First-principles data

Compound	Case	Method	Remark	Reaction energy (final less initial state) [eV]
a regular In-O bond near the interface of amorphous Al2O3 on amorphous InGaZnO4	3.3 Å into the amorphous InGaZnO4 from interface 2, total charge 0, reaction: In-O + HF → In-F + H-O	RPBE	one path at one site in one model; the start was held apart, and is no minimum; the start is hardly a minimum; the path dips below its start; not checked against measurements	-0.66